When Mn5 Ru1 in C2/m, no. 12 is calculated with r2SCAN, the average QTAIM charge of Mn is 0.22 e and the average QTAIM charge of Ru is -1.08 e. When Ru5 Sn1 Ta4 in P4/mmm, no. 123 is calculated with r2SCAN, the absorption cross section per unit volume of a small sphere in water from 400 to 700 nm is 7.9 μm²/μm³ and the absorption cross section per unit volume of a small sphere in water from 700 to 1350 nm is 6.3 μm²/μm³.